Computed values

- non-crystalline SiO2 bearing 4.1 fluorine atoms per nm², etch step (*O)3SiF + HF(g) + H2O(g) → (*O)2SiF2 + *OH + H2O(g) (HF breaking the Si-O back bond, with H2O as the proton's relay), Si center, neighbors before reaction F (1.56 Å), O (1.61 Å), O (1.62 Å) and O (1.64 Å), scission of the 1.64 Å bond, 1.45 nm² cell: HSE06-D3(BJ)//r²SCAN+rVV10 with a CCSD(T) cluster correction (remark: not checked against measurements; one patch of a glass that a learned potential made; one site of one small amorphous model; the surface is metastable, as it has a lower form) ΔE_ads of the co-adsorbed reactant pair (negative if favorable) -0.87 eV, reaction energy from separated reactants to separated products -1.17 eV, reaction energy ΔEr (free reactants to adsorbed products, desorption excluded) -1.72 eV, E_des of the gaseous product 0.55 eV